GGA-PBEsol run on trigonal LaOsSbO6 [No. 149] (remark: doubtful) finished: average Os-site bond length (6 nearest neighbors) = 1.992 Å